Compound; Symmetry; Case; Functional; Remark; Result
CdZn7Se8; F-43m; Al on Zn's site, site 24g at 0.0 0.25 0.25; HSE06; further charges may be stable; transition level above valence band (+1/0) 2.19 eV
SnNb₂O₆; C2/c; tin-on-niobium antisite defect; r2SCAN with HSE06 band edges; further charges may be stable; "transition level above valence band (0/-1) 0.41 eV; transition level below conduction band (0/-1) 2.10 eV"
alpha-GeTe; R3m; fluorine in an interstitial position; HSE06; further charges may be stable; "transition level above valence band (+1/-1) 0.08 eV; transition level below conduction band (+1/-1) 0.65 eV"
Cu₂CdGeTeS₃; Cm; vacancy on the cadmium sublattice; DD-RSH-CAM; -; "transition level above valence band (0/-2) 0.47 eV; transition level below conduction band (0/-2) 1.05 eV"
MgAgAs-type ScAuSn; -; hydrogen in an interstitial position; HSE06; -; "transition level above valence band (0/-1) 0.03 eV; transition level below conduction band (0/-1) 0.28 eV"
Cd₅OS₄; I-4m2; sulfur-on-oxygen antisite defect; DD-RSH-CAM; -; "transition level above valence band (+2/+1) 0.05 eV; transition level below conduction band (+2/+1) 2.22 eV; transition level above valence band (+1/0) 0.22 eV; transition level below conduction band (+1/0) 2.05 eV"
rhombohedral LaAlO3; R-3c; Ca on La's site next to Mg on Al's site; r²SCAN; a level of Ca_La–Mg_Al may be missing; transition level above valence band (0/-2) -0.15 eV
zircon-type ZrSiO₄; -; lanthanum at the zirconium position neighboring lanthanum at the zirconium position; HSE06; "the host may rearrange around La_Zr–La_Zr(+2); the host may rearrange around La_Zr–La_Zr(+1)"; "transition level above valence band (+2/+1) 0.07 eV; transition level below conduction band (+2/+1) 6.39 eV"
delafossite YCuO₂; R-3m; magnesium at the copper position; r2SCAN with HSE06 band edges; further charges may be stable; "transition level above valence band (-1/-3) 3.59 eV; transition level below conduction band (-1/-3) 0.33 eV"
InAs; -; vacancy on the indium sublattice; HSE06; -; "transition level above valence band (+3/+1) 0.16 eV; transition level below conduction band (+3/+1) 0.27 eV; transition level above valence band (+1/0) 0.43 eV; transition level below conduction band (+1/0) 0.00 eV"
Mg₂P₂Se₆; R-3; arsenic at the selenium position; HSE06; -; "transition level above valence band (+1/0) 0.42 eV; transition level below conduction band (+1/0) 2.59 eV; transition level above valence band (0/-1) 1.21 eV; transition level below conduction band (0/-1) 1.79 eV"
Zr₂Pt₂GaBi; I-42d; hydrogen in an interstitial position; HSE06; -; "transition level above valence band (+1/-1) 0.84 eV; transition level below conduction band (+1/-1) 0.40 eV"
HfO₂; Pca2₁; potassium in an interstitial position; r2SCAN with HSE06 band edges; further charges may be stable; "transition level above valence band (+1/0) 4.57 eV; transition level below conduction band (+1/0) 1.51 eV"
chalcopyrite AgAlS₂; -; vacancy on the aluminum sublattice; HSE06; -; "transition level above valence band (+1/-1) 1.08 eV; transition level below conduction band (+1/-1) 2.07 eV; transition level above valence band (-1/-3) 1.91 eV; transition level below conduction band (-1/-3) 1.24 eV"
α-quartz GeO₂; -; phosphorus at the germanium position neighboring hydrogen in an interstitial position; HSE06; the host may rearrange around P_Ge–H_i(0); "transition level above valence band (+2/0) 3.94 eV; transition level below conduction band (+2/0) 1.61 eV"
SrB₂S₄; P2₁/c; interstitial boron; HSE06; -; "transition level above valence band (+3/+1) 0.71 eV; transition level below conduction band (+3/+1) 3.11 eV; transition level above valence band (-1/-2) 3.63 eV; transition level below conduction band (-1/-2) 0.19 eV"
ordered InAs₀.₅P₀.₅; P-4m2; vacancy on the indium sublattice; HSE06; further charges may be stable; "transition level above valence band (+3/+1) 0.17 eV; transition level below conduction band (+3/+1) 0.72 eV; transition level above valence band (+1/-3) 0.88 eV; transition level below conduction band (+1/-3) 0.01 eV"
B1 PbTe; -; lead-on-tellurium antisite defect; HSE06; -; "transition level above valence band (-1/-2) 0.50 eV; transition level below conduction band (-1/-2) 0.65 eV"
BeGeP₂; I-42d; vacancy on the germanium sublattice; HSE06; further charges may be stable; "transition level above valence band (+2/+1) 0.08 eV; transition level below conduction band (+2/+1) 1.54 eV; transition level above valence band (+1/0) 0.38 eV; transition level below conduction band (+1/0) 1.24 eV"
BiGeTe₃; P-31m; hydrogen in an interstitial position; HSE06; -; "transition level above valence band (+1/-1) 0.37 eV; transition level below conduction band (+1/-1) 0.38 eV"
MgGeN2; Cm; interstitial Ge; r2SCAN with HSE06 band edges; further charges may be stable; "transition level above valence band (+4/+2) 0.90 eV; transition level below conduction band (+4/+2) 1.86 eV; transition level above valence band (+2/0) 1.90 eV; transition level below conduction band (+2/0) 0.86 eV"
SrCa3Hf4O12; Pm; Nb on Hf's site, site 2c at 0.49 0.25 0.96; r2SCAN with HSE06 band edges; further charges may be stable; "transition level above valence band (+1/0) 4.55 eV; transition level below conduction band (+1/0) 1.52 eV"
CuAu-ordered GaSb₀.₅As₀.₅; P-4m2; antimony-on-gallium antisite defect; HSE06; further charges may be stable; "transition level above valence band (+2/+1) 0.33 eV; transition level below conduction band (+2/+1) 0.33 eV; transition level above valence band (+1/0) 0.58 eV; transition level below conduction band (+1/0) 0.08 eV"
half-Heusler ZrNiSn; F-43m; Zr vacancy; HSE06; -; "transition level above valence band (-1/-2) 0.54 eV; transition level below conduction band (-1/-2) 0.04 eV; transition level above valence band (-2/-3) 0.55 eV; transition level below conduction band (-2/-3) 0.03 eV"